| Compound | Space group | Case | Theory | Remark | Result |
|---|---|---|---|---|---|
| W2Ga2Al7 | No. 12 | - | HISS+SOC | - | computed Eg 0.00 eV |
| Ti2Pd2In | - | (100) film, about 11 Å thick (on the ordered crystal's own axes), with Pt for the outermost Pd | vdW-DF-cx | doubtful: the cells may be in different spin or electronic states, so their differences needn't come from the stated change | net magnetization 0.09 μ_B/atom |
| SrWO4 | No. 36 | (110) slab, t_film = 11.2 Å | mBEEF | doubtful: the cells may differ in a second way, such as a distortion that only some of them made, so their differences needn't come from the stated change | electron affinity 2.90 eV |
| Co3PdNi2 | P3m1 | (11-20) surface, 7.6 Å film | PBEsol | - | surface energy γ 2.36 J m-2 |
| Mo2Si3C5 | No. 44 | (010) slab, t_film = 15.3 Å | r2SCAN | - | surface energy γ 1.58 J m-2 |
| CoFeNiO4 | No. 74 | zinc-for-nickel substitution, 1 of 4 replaced | HISS | - | largest local spin magnetic moment μ_spin 4.028 μ_B |
| CoSeBr | Pmmn | sheet, 1 layer | r2SCAN | - | near-Fermi-level density of states (DOS, window half-width ≈ 0.2 eV) 0.222 states/eV per atom; largest local spin magnetic moment μ_spin 0.196 μ_B |
| Cs2KRbTe2Se4 | No. 8 | - | SCAN | - | effective mass of electrons 0.53 m_e |
| Ca2NbNi3As4 | P-4m2 | neutral As vacancy (site 3 of 3), 30-atom cell | optPBE-vdW | - | near-Fermi-level density of states (DOS, window half-width ≈ 0.4 eV) 0.575 states/eV per atom |
| FeIr3 | No. 221 | - | AM05 | doubtful | near-Fermi-level density of states (DOS, window half-width ≈ 0.4 eV) 1.144 states/eV per atom; largest local spin magnetic moment μ_spin 0.000 μ_B |
| Mg4Zn3O7 | No. 139 | - | LDA | - | computed largest spacing between adjacent energy levels near the Fermi level 2.093 eV; computed energy gap between occupied and unoccupied states 2.093 eV |
| TlI3 | No. 62 | (001) slab, t_film = 14.4 Å | optPBE-vdW | - | electron affinity 4.47 eV |